Simulation summary

Tc5Ge2As2 (C2/m) was studied in DFT-PBEsol, where its bulk elastic modulus equals 177 GPa. TlInSe2 (I4/mcm) was studied in r²SCAN+rVV10, where its κ_lat along the a axis at room temperature from the phonon Boltzmann equation in r2SCAN equals 0.40 W/m·K, its lattice thermal cond. κ_latt ∥ b (T = 300 K, r2SCAN, Boltzmann eq.) equals 0.40 W/m·K, its c-axis lattice thermal conductivity at room temperature from the Boltzmann transport equation with r2SCAN equals 1.42 W/m·K, its phonon mean free path at which the normalized cumulative κL reaches 0.5 (BTE with r2SCAN, T = 300 K) equals 4.0 nm, its r2SCAN-BTE orientationally averaged lattice thermal conductivity at room temperature in the isotopically pure limit equals 0.75 W/m·K and its four-phonon contribution to the total scattering rate of heat-carrying phonons at room temperature (BTE, r2SCAN) equals 32.4 %.